DFT results

tetragonal ZrPt5Al (113) surface (P4/mmm)
functional: PBEsol
workfunction: 5.01 eV

tetragonal Zr2N (210) surface (P4/mmm)
functional: r2SCAN
surface energy per unit area: 1.99 J/m2

rhombohedral Li23Zr12N23 (R3)
functional: r2SCAN
shear modulus G: 111 GPa
Young's modulus of elasticity: 263 GPa

Ni3Al3Si4 (Im-3m)
functional: r2SCAN
heat of formation: -0.34 eV per atom

orthorhombic YZrGe2 (Pmn2_1)
functional: r²SCAN+rVV10
mass per unit volume: 6.60 g/cc
E_compound − E_competing phases: 29 meV/atom
cohesive energy per atom: 5.54 eV per atom
DOS at the Fermi level: 0.42 per eV per atom

NaLi10Ca4NbSi4S20 (I222)
functional: r²SCAN+rVV10
bulk modulus B: 45 GPa

monoclinic NaOH·H2O (P2_1/c)
functional: r2SCAN
average volume per atom: 9.2 A^3/atom

trigonal BiTiSbO6 (0001) surface (P312), against: CdTe
functional: r²SCAN+rVV10
ionization potential (semilocal DFT): 5.20 eV
depth of the conduction band minimum below the vacuum level in semilocal DFT: 3.05 eV